DFT results

Fe₅O₆ in P2₁/c / r2SCAN+U / E_form -1.5 eV atom⁻¹
Sc₁₁ZrO₁₆ in I4/mmm / DFT-r2SCAN / E_form -3.4 eV atom⁻¹
Zn2SeS in R3m / DFT-r2SCAN / E_form -0.9 eV atom⁻¹
Ba₂HfS₄ in I4/mmm / r2SCAN+rVV10 / E_form -2.3 eV atom⁻¹
ScHf₃Be₄Ge₄ in P-3m1 / DFT-PBEsol / E_form -0.6 eV atom⁻¹
SnS₂ in Fd-3m / r2SCAN+rVV10 / E_form -0.5 eV atom⁻¹; vs measured: SnS2 (hexagonal, P-3m1): formation enthalpy = -153.6 kJ/mol (298.15 K)
Sn₃P₄ in P-43m / DFT-r2SCAN / E_form 0.0 eV atom⁻¹
Li₁₂Ca₂La₂Te₃ in P4/nmm / DFT-r2SCAN / E_form -0.6 eV atom⁻¹
Y₄ZrRuRhN in C2 / DFT-PBEsol / E_form -0.8 eV atom⁻¹
Sc₂TiB₄N in R-3m / DFT-PBEsol / E_form -1.2 eV atom⁻¹
WSi₂ in Fddd / DFT-r2SCAN / E_form -0.3 eV atom⁻¹; vs measured: WSi2 (I4/mmm): formation enthalpy = -91.8 kJ/mol
Na₆Tb₈O₁₂(O₂)₃ in P2₁/c / r2SCAN0 / E_form -2.8 eV atom⁻¹
BAsO3 in Pna21 / DFT-r2SCAN / E_form -1.9 eV atom⁻¹
SrPb₃ in R-3m / DFT-r2SCAN / E_form -0.3 eV atom⁻¹
CoPd3 in P63/mmc / DFT-r2SCAN / E_form 0.0 eV atom⁻¹
KZr11N12 in P-3m1 / DFT-r2SCAN / E_form -1.8 eV atom⁻¹
Hf3As2Se9 in P31m / r2SCAN+D4 / E_form -1.0 eV atom⁻¹
LaP in P6₃/mmc / HSEsol / E_form -1.7 eV atom⁻¹; vs measured: LaP (NaCl type, Fm-3m): formation enthalpy = -72.2 kcal/mol
PdRe₂O₈ in C2 / vdW-DF3-opt2 / E_form -1.4 eV atom⁻¹
Cd₂AsI in I-42d / DFT-PBEsol / E_form -0.2 eV atom⁻¹
TiV₅N₃ in Cm / DFT-r2SCAN / E_form -1.2 eV atom⁻¹
RbNaMgBr₂Cl₂ in P2₁/c / DFT-r2SCAN / E_form -2.0 eV atom⁻¹
AuIrS2 in R-3m / DFT-r2SCAN / E_form -0.4 eV atom⁻¹
Lu₂Be₂CoAlO₈ in P2₁/c / DFT-r2SCAN / E_form -3.0 eV atom⁻¹
Li₃AgTa₂Nb₂O₁₂ in Pn-3 / DFT-HSE06 / E_form -2.5 eV atom⁻¹
TiMoN₂ in Pmmn / DFT-PBEsol / E_form -1.2 eV atom⁻¹
Ba₂Sr(BO₃)₂ in C2/c / r2SCAN0 / E_form -3.1 eV atom⁻¹
CAsOF7 in Cm / rev-vdW-DF2 / E_form -1.9 eV atom⁻¹
HfZr₂TiPt₄ in Pmm2 / DFT-r2SCAN / E_form -1.1 eV atom⁻¹
Rb₂PdTeS in Imm2 / rev-vdW-DF2 / E_form -0.9 eV atom⁻¹
Zn₂MnF₆ in I4/m / r2SCAN+U / E_form -2.7 eV atom⁻¹
Bi(IO₃)(SO₄) in P2₁/c / DFT-r2SCAN / E_form -1.0 eV atom⁻¹